Calculated properties

Calculations on Ba₂Ge₂RhRu (space group P4̄m2, tetragonal) (-0.5% uniaxial deformation along [100]) with DFT-PBEsol yield a calculated band gap of 0.00 eV.
With DFT-PBEsol, we obtain for Co₄PdPt₃ (space group I4/mmm, tetragonal) a DOS near EF (about ±0.2 eV) of 1.110 states/eV per atom, a spin polarization near the Fermi level of -64.43 % and a largest on-site spin moment of 1.868 Bohr magnetons.
With GFN1-xTB (tight binding), we obtain for GeSi₂ (space group I4̄m2, tetragonal) (-3% biaxial strain in (001), no Poisson relaxation) (remark: doubtful: the gap is so narrow that the bands may be crossed or inverted) a calculated band gap of 0.14 eV.
Calculations on CsRbLi2I4 (space group Imm2) with DFT-r2SCAN (remark: doubtful) yield a hole effective mass (harmonic mean over directions) of 0.993 m_0.
With HSE12s, we obtain for Br₃LiSn (space group P2₁/m, monoclinic) a calculated minimum direct energy gap of 3.501 eV.
Calculations on BaCaSr₂Te₄ (space group P2/m, monoclinic) with DFT-PBEsol yield a compression modulus of 36 GPa.
With DFT-r2SCAN, we obtain for CdH₅Rb₃ (space group I4/mcm, tetragonal) ((001) biaxial strain, ε = +0.8%) a lattice constant a of 8.023 Å, a c-axis length of 12.07 Å, a mass density of 3.196 g/cm^3, a mean nearest-neighbour distance of 2.321 Å, a distance from rubidium to the closest atom in its first coordination shell of 2.892 Å and a longest Rb–X distance (X = first-shell neighbor) of 3.339 Å.
With rev-vdW-DF2, we obtain for TiSi2-type Al₂Ru ((100) biaxial strain, ε = -0.5%) a lowest optical-branch frequency at the BZ center (negative for an imaginary mode) of 125.9 1/cm.
Calculations on In2Al2P3As (space group R3m) with DFT-HSE06 yield a calculated minimum direct energy gap of 1.668 eV.
With SG4, we obtain for beta-PtO2 (space group Pnnm) (-4.5% uniaxial strain along [001]) a lowest optical-branch frequency at the BZ center (negative for an imaginary mode) of 177.9 1/cm.
With DFT-PBEsol, we obtain for Nb₅Pb (space group Cmmm, orthorhombic) a compression modulus of 169 GPa.
Calculations on SrCu4Ag (space group F-43m) with revTPSS yield a DOS near EF (about ±0.2 eV) of 0.591 states/eV per atom.